First-principles data

mTASK gives orthorhombic lanthanum indate (on the r2SCAN structure) a computed lowest direct bandgap of 4.59 eV.
HSE06+D3 predicts that Ba2ZnV2O8 (space group No. 14) has a computed lowest direct bandgap of 5.31 eV.